Calculations on the surface reaction CH4_ads → CH3_ads + H_ads on RuAl(110), Al/Ru termination with harmonic transition-state theory on rev-vdW-DF2 (remark: this method missed its lab check on barriers) yield a log10(k_1/s⁻¹), forward step, T = 200 °C of 6.6, a log10(k_1/s⁻¹), forward step, T = 300 °C of 7.5, a log10(k_1/s⁻¹), forward step, T = 400 °C of 8.2, a log₁₀(k_−1/s⁻¹), reverse step, per site with θ = 1 for each reacting adsorbate, T = 300 °C of 7.0 and a base-10 logarithm of the reactive sticking coefficient at 300 °C of -4.0.
Calculations on the formation of HF* and Al* from AlF* and H* on Rh(100) with harmonic transition-state theory on optB88-vdW//rev-vdW-DF2 (remark: the same calculation in rev-vdW-DF2 missed its lab check on barriers; no saddle was found on the path) yield a log10 of the site-normalized forward rate constant in s⁻¹ at unit coverages, 200 °C of -9.0, a log10 of the site-normalized forward rate constant in s⁻¹ at unit coverages, 300 °C of -4.8 and a log10 of the site-normalized forward rate constant in s⁻¹ at unit coverages, 400 °C of -1.8.
Calculations on the reaction Ru(C6H6)(tmm)* + O* → Ru(cyclo[CCHCHCHCHCH])(tmm)* + OH* on Ru(0001) precovered with 10.1 O per nm² (1.59 nm² cell, tmm: trimethylenemethane) with harmonic transition-state theory on r2SCAN+rVV10//rev-vdW-DF2 (remark: the same calculation in rev-vdW-DF2 missed its lab check on clean surfaces' barriers; only an estimate, as no saddle converged; may be too fast, as any rise to the separated fragments isn't counted) yield a log10 of the site-normalized forward rate constant in s⁻¹ at unit coverages, 200 °C of 0.5, a log10 of the site-normalized forward rate constant in s⁻¹ at unit coverages, 300 °C of 2.7 and a log10 of the site-normalized forward rate constant in s⁻¹ at unit coverages, 400 °C of 4.3.
With harmonic transition-state theory on r2SCAN+rVV10//rev-vdW-DF2, we obtain for the reaction Ir(MeCp)(chd)* → Ir(MeCp)* + chd* on Ir(211) precovered with 7.7 O per nm² (1.82 nm² cell, chd: 1,3-cyclohexadiene) (remark: the same calculation in rev-vdW-DF2 missed its lab check on clean surfaces' barriers; an adsorbate's ring lies on the surface, and has nearly left its metal; an adsorbed state may be short-lived; the barrier may be far too high, as the path may not begin at the reactant's lowest pose; DFT didn't follow the whole path; may be too fast, as any rise to the separated fragments isn't counted) a log10(k_1/s⁻¹), forward step, T = 200 °C of 0.8, a log10(k_1/s⁻¹), forward step, T = 300 °C of 3.1 and a log10(k_1/s⁻¹), forward step, T = 400 °C of 4.8.
Calculations on Ti(HI)(NH)I3* dissociation into Ti(NH)I3* and HI* on the N/Ti-terminated TiN(100) surface with harmonic transition-state theory on RPBE//rev-vdW-DF2 yield a log10(k_1/s⁻¹), forward step, T = 200 °C of 13.0, a log10(k_1/s⁻¹), forward step, T = 300 °C of 13.1 and a log10(k_1/s⁻¹), forward step, T = 400 °C of 13.1.
With harmonic transition-state theory on optB88-vdW//rev-vdW-DF2, we obtain for dissociative loss of acac from Al(acac)Cl2* to AlCl2* and acac* on the Al-terminated Ni2Al3(10-11) face (acac: acetylacetonate) (remark: the same calculation in rev-vdW-DF2 missed its lab check on barriers; DFT didn't follow the whole path) a log10(k_1/s⁻¹), forward step, T = 200 °C of 0.5, a log10(k_1/s⁻¹), forward step, T = 300 °C of 2.8, a log10(k_1/s⁻¹), forward step, T = 400 °C of 4.4, a log₁₀(k_−1/s⁻¹), reverse step, per site with θ = 1 for each reacting adsorbate, T = 300 °C of 5.5 and a base-10 logarithm of the reactive sticking coefficient at 300 °C of 0.0.
With harmonic transition-state theory on optB88-vdW//rev-vdW-DF2, we obtain for the reaction Al(CH3)3* → Al(CH3)2* + CH3* on Al-terminated γ-TiAl(110) precovered with 4.4 N(CH3)2 per nm² (A = 1.37 nm²) (remark: the same calculation in rev-vdW-DF2 missed its lab check on clean surfaces' barriers; an adsorbed state may be short-lived; it may split as it lands; the saddle has no imaginary mode on a rigid slab; the layer rearranges into a higher form than its reference, and a lower one may exist) a log10(k_1/s⁻¹), forward step, T = 200 °C of -6.4, a log10(k_1/s⁻¹), forward step, T = 300 °C of -3.7 and a log10(k_1/s⁻¹), forward step, T = 400 °C of -1.7.
With harmonic transition-state theory on r2SCAN+rVV10//rev-vdW-DF2, we obtain for the elementary step SiClF3* → SiF3* + Cl* on the Si-terminated (210) surface of HfSi (cell with b < c < a) (remark: the same calculation in rev-vdW-DF2 missed its lab check on barriers) a log10(k_1/s⁻¹), forward step, T = 200 °C of 10.0, a log10(k_1/s⁻¹), forward step, T = 300 °C of 10.4, a log10(k_1/s⁻¹), forward step, T = 400 °C of 10.6, a log₁₀(k_−1/s⁻¹), reverse step, per site with θ = 1 for each reacting adsorbate, T = 300 °C of -1.2 and a base-10 logarithm of the reactive sticking coefficient at 300 °C of -1.2.
With harmonic transition-state theory on r2SCAN+rVV10//rev-vdW-DF2, we obtain for the reaction Zr(CH3O)(MeCp)2(CH3)* + H* → Zr(CH3O)(MeCp)(CH3)* + MeCpH* on Si-terminated ZrSi2(021) (axes c < a < b) (MeCpH: 1-methylcyclopentadiene) (remark: the same calculation in rev-vdW-DF2 missed its lab check on barriers; the path may rise further; only an estimate, as no saddle converged) a log10 of the site-normalized forward rate constant in s⁻¹ at unit coverages, 200 °C of -12.4, a log10 of the site-normalized forward rate constant in s⁻¹ at unit coverages, 300 °C of -7.9, a log10 of the site-normalized forward rate constant in s⁻¹ at unit coverages, 400 °C of -4.7 and a log₁₀(k_−1/s⁻¹), reverse step, per site with θ = 1 for each reacting adsorbate, T = 300 °C of -10.6.
With harmonic transition-state theory on optB88-vdW//rev-vdW-DF2, we obtain for the step MoO2I2* + B* → MoO2I* + BI* on Mo(321) with a preadsorbed B coverage of 16.2 nm⁻² (A = 1.11 nm²) (remark: the same calculation in rev-vdW-DF2 missed its lab check on clean surfaces' barriers; it may split as it lands; the search may have missed a lower arrangement of the layer; may be too fast, as any rise to the separated fragments isn't counted) a log10 of the site-normalized forward rate constant in s⁻¹ at unit coverages, 200 °C of 6.7, a log10 of the site-normalized forward rate constant in s⁻¹ at unit coverages, 300 °C of 7.8 and a log10 of the site-normalized forward rate constant in s⁻¹ at unit coverages, 400 °C of 8.6.
With harmonic transition-state theory on RPBE//rev-vdW-DF2, we obtain for CH2CH* → C2H2* + H* on Al/Cu-terminated η2-CuAl(001) (axes b < c < a) a log10(k_1/s⁻¹), forward step, T = 200 °C of 4.0, a log10(k_1/s⁻¹), forward step, T = 300 °C of 5.7, a log10(k_1/s⁻¹), forward step, T = 400 °C of 6.9 and a log₁₀(k_−1/s⁻¹), reverse step, per site with θ = 1 for each reacting adsorbate, T = 300 °C of 5.7.
With harmonic transition-state theory on rev-vdW-DF2, we obtain for Al(CH3)2* + ZrF4* → Al(CH3)2F* + ZrF3* on the Al-terminated D023 ZrAl3(110) surface (remark: this method missed its lab check on barriers; the saddle has no imaginary mode on a rigid slab) a log10 of the site-normalized forward rate constant in s⁻¹ at unit coverages, 200 °C of 5.9, a log10 of the site-normalized forward rate constant in s⁻¹ at unit coverages, 300 °C of 7.2, a log10 of the site-normalized forward rate constant in s⁻¹ at unit coverages, 400 °C of 8.0 and a log₁₀(k_−1/s⁻¹), reverse step, per site with θ = 1 for each reacting adsorbate, T = 300 °C of 11.1.
Calculations on AlH3Cl* → AlH3* + Cl* on Al/Cu-terminated θ-CuAl2(101) with harmonic transition-state theory on optB88-vdW//rev-vdW-DF2 (remark: the same calculation in rev-vdW-DF2 missed its lab check on barriers) yield a log10(k_1/s⁻¹), forward step, T = 200 °C of 11.2, a log10(k_1/s⁻¹), forward step, T = 300 °C of 11.4, a log10(k_1/s⁻¹), forward step, T = 400 °C of 11.6 and a log₁₀(k_−1/s⁻¹), reverse step, per site with θ = 1 for each reacting adsorbate, T = 300 °C of 9.6.
Calculations on the reaction H2* → 2 H* on Al-terminated Al3Ti(110) precovered with 3.6 N(CH3)2 per nm² (A = 1.4 nm²) with harmonic transition-state theory on RPBE//rev-vdW-DF2 (remark: DFT didn't follow the whole path) yield a log10(k_1/s⁻¹), forward step, T = 200 °C of 3.7, a log10(k_1/s⁻¹), forward step, T = 300 °C of 4.9, a log10(k_1/s⁻¹), forward step, T = 400 °C of 5.8, a log₁₀(k_−1/s⁻¹), reverse step, per site with θ = 1 for each reacting adsorbate, T = 300 °C of 3.7 and a log10(s_r) at 300 °C, with s_r the reactive sticking coefficient without blocking by the layer of -7.7.
Calculations on the reaction Hf(CH3O)(MeCp)2(CH3)* → Hf(MeCp)2(CH3)* + CH3O* on Hf/N-terminated HfN(100) with harmonic transition-state theory on rev-vdW-DF2 (remark: this method missed its lab check on barriers) yield a log10(k_1/s⁻¹), forward step, T = 200 °C of 1.3, a log10(k_1/s⁻¹), forward step, T = 300 °C of 3.1, a log10(k_1/s⁻¹), forward step, T = 400 °C of 4.4, a log₁₀(k_−1/s⁻¹), reverse step, per site with θ = 1 for each reacting adsorbate, T = 300 °C of 4.8 and a base-10 logarithm of the reactive sticking coefficient at 300 °C of 0.0.
With harmonic transition-state theory on r2SCAN+rVV10//rev-vdW-DF2, we obtain for the reaction Pt(CH3)2(CO)2* + H* → Pt(CH3)(CO)2* + CH4* on Pt(111) (remark: the same calculation in rev-vdW-DF2 missed its lab check on barriers) a log10 of the site-normalized forward rate constant in s⁻¹ at unit coverages, 200 °C of 4.0, a log10 of the site-normalized forward rate constant in s⁻¹ at unit coverages, 300 °C of 5.7 and a log10 of the site-normalized forward rate constant in s⁻¹ at unit coverages, 400 °C of 6.9.